Simulation summary

At the PBE level, ordered Hf0.25Ti0.75N (1 1 0) [P4/mmm] (d_slab = 6.5 Å) shows a mean distance to the nearest neighbour of 2.079 Å, a distance between the film's outermost nuclei of 4.572 Å and a shortest distance between two atoms of 1.977 Å.

At the BLYP level, Ni2AgSn (1 1 0) [Fm-3m] (d_slab = 8.6 Å) shows a density of states within about 0.2 eV of the Fermi level of 0.589 states/eV per atom.

According to r2SCAN, sinoite (disilicon dinitride oxide) has a computed band gap of 5.6 eV.

According to LDA, As incorporated on the Se sublattice (next to 3 Ti) in TiMoS2Se2 [P3m1] (substituted fraction x = 1/8) has a density of states within about 0.4 eV of the Fermi level of 0.375 states/eV per atom.

At the PBE level, the (10-10) surface of AuZn [P63/mmc] (10.5 Å film) shows a surface energy of 0.5 J/m².

According to PBE, the (0 0 1) surface of karrooite (magnesium dititanate) (d_slab = 15.0 Å) has an electron affinity of 4.0 eV.

According to PBE+D3(BJ), a two-dimensional crystal of ordered In0.5Ga0.5Se [R3m] (2 monolayers) has a computed band gap of 1.0 eV.

According to r²SCAN+SOC, N incorporated on the B sublattice (site 3 of 3) in Ta5B6 [Cmmm] (8.33% N doping) has a density of states within about 0.4 eV of the Fermi level of 0.261 states/eV per atom.

At the rVV10 level, SrMgHfTiO6 [Pmm2] shows an electron effective mass of 0.83 electron masses.

According to PET-MAD-S 1.6 (machine-learned potential), Cd2HgS2Se [Cm] (remark: without LO-TO splitting) has a highest zone-center phonon of 279 cm⁻¹.

According to TPSS, LiNbO3-type lithium tantalate (11-20) (d_slab = 10.4 Å) (remark: doubtful: it includes the strain energy of another functional's geometry) has a surface energy of 1.2 J/m².

At the LDA level, alpha-quartz germanium dioxide (0001) (d_slab = 5.7 Å) shows an ionization energy of 8.5 eV.

According to PBEsol, the neutral Ag self-interstitial in sylvanite (AuAgTe4) (cell size N_atoms = 24) has a largest shift of a host atom of 0.304 Å.

According to LDA, a two-dimensional crystal of InP (indium phosphide) [P4/nmm] (4 monolayers) has a work function of 5.9 eV. In the lab, InP (zincblende, F-43m) shows a work function of 4.65 eV (5e+15 carriers per cm³, 300 K, n-type, photoemission).

At the HSE06@PBE level, CdSe (cadmium selenide) [Cmc21] ((11-20) biaxial strain, ε_∥ = -0.8%) shows a computed widest gap near the Fermi level of 1.449 eV and a computed gap between filled and empty levels of 1.449 eV. In the lab, unstrained CdSe (hexagonal) shows a band gap of 1.75 eV (direct, A valence band).

According to PET-OMat-S (machine-learned potential), the (1 0 0) surface of ZrSiO4 (zirconium silicate) [I-4m2] (d_slab = 3.7 Å) has a surface energy of 0.6 J/m².